Computed values

| crystal | system | method | remark | free-surface segregation energy of a solute from a substitutional site in bulk Ir to the AlN fracture surface (negative if bound) [eV] |
|---|---|---|---|---|
| S at the coincidence-site interface formed by Ir(111) and wurtzite-type AlN(000-1) with N termination | A = 0.77 nm² per solute, coincidence lattice of 4:3 surface meshes, azimuthal rotation 30°, AlN strained by 1% and 1% | r2SCAN | not checked against measurements; an idealized interface, with no sites tried inside the AlN; the fracture surfaces are metastable; includes a transfer of charge that parted faces wouldn't have | -3.45 |